K2H2SSe in P-1
functional: PBEsol+SOC
mean electron effective mass: 0.36 m_e

Hf3ZrC2N2 in P4mm
functional: DFT-r2SCAN
lattice constant a: 3.243 Å
lattice constant c: 9.222 Å

In2GaAl4P7 in Imm2, neutral Al antisite on the In site (Al_{In}), 28-atom supercell, elemental reference states
functional: DFT-HSE06
remark: doubtful: it includes the strain energy of another functional's geometry
formation energy: -0.84 eV

Ti2MnIr2NiAl2 in P-4m2, Au substituting for Ir (site 1 of 2), 1 in 8
functional: optB88-vdW
density of states within about 0.4 eV of the Fermi level: 0.439 states/eV per atom

Ge3Si in I-42d, (110)-oriented surface, H-passivated thin film, t = 11.9 Å
functional: r²SCAN+D3(BJ)
ionization energy: 4.48 eV

orthorhombic perovskite CaTiO3, Co incorporated on the Ca sublattice (Co_{Ca}), 1 out of 8
functional: DFT-r2SCAN
remark: doubtful: it includes the strain energy of another functional's geometry
substitution energy: 5.52 eV

Sc2C3N6 in C2/m
functional: DFT (LDA)
theoretical widest gap near the Fermi level: 1.626 eV
theoretical gap between filled and empty levels: 1.626 eV

Ti6Ga2C in Fm-3m
functional: AM05
net magnetic moment: 0.18 μB/atom

phi-AgIn2, Mo incorporated on the In sublattice (Mo_{In}), 1 out of 16
functional: DFT-r2SCAN
lattice constant a: 6.872 Å
lattice constant c: 5.638 Å
mean distance from the doped site to its 15 nearest neighbours: 3.308 Å
change in volume per atom: -1.439 %

Mg4La2PtCu in Amm2, (010)-oriented surface, 4.3 Å thin film
functional: mBEEF
density of states within about 0.2 eV of the Fermi level: 0.619 states/eV per atom

Hf2S in P63/mmc, Cu incorporated on the Hf sublattice (Cu_{Hf}), 1 out of 16
functional: DFT-PBEsol
substitution energy: 1.77 eV

orthorhombic LaTiO3 in Pnma, Sc substituting for La, 1 in 8
functional: DFT-HSE06
remark: doubtful: the cells may differ in a second way, such as a distortion that only some of them made, so their differences needn't come from the stated change
substitution energy: 1.03 eV